r2SCAN predicts that a (0 0 1) slab of Cs$_2$O$_2$ in Immm, #71 has a specific surface energy of 0.18 J m⁻². r²SCAN+U gives MgMoO3 in Pnma an incompressibility of 196 GPa. r2SCAN predicts that L12 Mn$_3$Sb in Pm$\bar{3}$m, #221 has a net magnetization of 0.79 μB per atom. r2SCAN gives Mg$_3$Rh$_3$Ge in R$\bar{3}$m, #166 an enthalpy of formation of -0.57 eV/atom. HSE06 gives γ-CuBr in F-43m a calculated E$_g$ (direct) of 2.22 eV and a calculated E$_g$ (with SOC) of 2.16 eV. Experiment gives CuBr (F-43m) a band gap of 2.91 eV (γ, 298 K, direct) and a band gap of 2.94 eV (cubic, 293 K). r²SCAN+rVV10 predicts that Cd$_3$MnTe$_4$ in Pmm2, #25 has a cell volume per atom of 33.6 Å³ per atom. vdW-DF-cx predicts that Bi$_2$Al$_2$Te$_5$ in P$\bar{3}$m1, #164 has an enthalpy of formation of -0.23 eV/atom. r2SCAN gives a (1 0 0) slab of Zr$_2$NiP in P2$_1$/m, #11 (no spin) a specific surface energy of 2.02 J m⁻². a learned potential, quasi-harmonic to first order, on a structure that the potential relaxed and DFT didn't predicts that ZnAlSbTe in R3m, #160 has a direction-averaged linear CTE at 300 K (MLIP) of 6.2 10⁻⁶/K, a mean linear thermal expansion coefficient from 300 to 1000 K predicted by a machine-learning potential of 6.8 10⁻⁶/K, an average Grüneisen parameter at 300 K from a machine-learning potential of 0.76, an α$_V$ K$_T$ (300 K, ML potential) of 1.03 MPa/K, a lattice thermal expansion coefficient (1/a)(da/dT) at 300 K with an ML potential of 6.2 10⁻⁶/K and an α$_b$ (300 K, MLIP) of 6.2 10⁻⁶/K. r2SCAN gives a (1 2 1) slab of HfVMo in Imma, #74 a specific surface energy of 2.58 J m⁻². r²SCAN+rVV10 predicts that a (11$\bar{2}$0) slab of ZnInSbTe in R3m, #160 has a specific surface energy of 0.46 J m⁻². r²SCAN+rVV10 predicts that a (01$\bar{1}$3) slab of Zn$_3$Te$_2$S in P3m1, #156 has a specific surface energy of 0.48 J m⁻². r2SCAN gives Lu$_2$MnSe$_4$ in Fd$\bar{3}$m, #227 a cell volume per atom of 26.6 Å³ per atom. r2SCAN predicts that a (2 1 1) slab of VCo in Pm$\bar{3}$m, #221 has a specific surface energy of 3.04 J m⁻². r2SCAN gives a (0 1 1) slab of orthorhombic NiGe (no spin) a specific surface energy of 1.32 J m⁻². r²SCAN+rVV10 gives the (100) surface of LaZn3As3 in Pnma a VBM depth below vacuum of 4.60 eV.